First-principles data

* (100) TbCu4Au surface (F-43m, No. 216), terminated by half a layer of Cu over Au: r2SCAN meta-GGA work function 4.30 eV
* V$_{6}$MoMn intermetallic (P4/mmm, no. 123), (101)-oriented surface, top layer a half-occupied layer of V, then 2 V and MoMn: r2SCAN meta-GGA work function 3.72 eV
* Fe(TeO$_{3}$)F (P2$_{1}$/c, no. 14), (011)-oriented surface, top layer F, then F and TeO, from the bulk band edges: r²SCAN+U electron affinity 5.43 eV
* yttrium copper selenide (YCuSe$_{2}$) (C2/m, no. 12), $\mathrm{Y_{i}}$: HSE06 hybrid DFT (remark: further charges may be stable) transition level above valence band (+3/+2) 0.82 eV, transition level below conduction band (+3/+2) 1.15 eV, transition level above valence band (+2/+1) 1.38 eV, transition level below conduction band (+2/+1) 0.59 eV
* hexagonal ReB$_{2}$ (P6$_{3}$/mmc, no. 194), (10$\bar{1}$0)-oriented surface, top layer ReB$_{2}$, then ReB$_{2}$: r2SCAN meta-GGA surface energy 3.38 J/m2
* Ba$_{3}$(BO$_{3}$)P (P6$_{3}$/mmc, no. 194), $\mathrm{V_{O}}$: r²SCAN with HSE06 band edges (remark: further charges may be stable) unpaired electrons (charge +2) 0.00, unpaired electrons (charge +1) 1, unpaired electrons (charge 0) 0.00
* ZrCoBi intermetallic (F$\bar{4}$3m, no. 216), $\mathrm{C_{Bi}}$: r²SCAN with HSE06 band edges zero phonon line (electron capture at charge 0) 0.70 eV, relaxation energy (electron capture at charge 0) 0.23 eV, mean phonon energy (electron capture at charge 0) 23 meV, classical barrier to nonradiative capture (electron capture at charge 0) 0.23 eV, emission peak if radiative (electron capture at charge 0) 0.47 eV, emission width at 300 K (electron capture at charge 0) 0.27 eV
* Zn$_{2}$GeSiP$_{4}$ (I$\bar{4}$, no. 82), $\mathrm{V_{Si}}$: r²SCAN with HSE06 band edges zero phonon line (electron capture at charge +1) 1.41 eV, relaxation energy (electron capture at charge +1) 0.35 eV, emission peak if radiative (electron capture at charge +1) 1.06 eV, emission width at 300 K (electron capture at charge +1) 0.33 eV